DFT results

Within BEEF-vdW, Cl6 K1 Rh1 in R3̄ (remark: doubtful: a missing or small moment may come from starting with too little spin, or none) is found to have a DOS within ~0.2 eV of E_F of 1.338 states/eV per atom.

Ba2 Cu1 Pd3 Zn4 in C222 was studied in HSE06, where its DOS within ~0.2 eV of E_F equals 0.371 states/eV per atom.

Within PBEsol+D3(BJ), Cu4 Ge3 Sr1 in P4/mmm is found to have a DOS within ~0.2 eV of E_F of 0.402 states/eV per atom.

Al2 Co1 Fe1 Mn2 Pt2 in P4̄m2 was studied in r²SCAN (remark: doubtful: the run may have ended in a false, metastable or unconverged electronic or spin state), where its DOS within ~0.2 eV of E_F equals 0.649 states/eV per atom, its spin polarization near the Fermi level equals -44.10 % and its largest atomic spin magnetic moment equals 3.664 μB.